Computed values

[hybrid DFT (HSE06)] Ca2ZnTe3 [P6322]: computed E_g = 0.17 eV
[LDA (VWN)] Li2YLuS4 [I-4m2]: average electron effective mass = 0.36 m0
[DFT (r2SCAN)] Ca3GaO [Pm-3m]: mean atomic volume = 21.7 Å³/atom
[r²SCAN+D3(BJ)-ATM] LaGaOS2 [Pbcm]: average ε_∞ = 6.283, long-wavelength index of refraction (isotropic average) = 2.507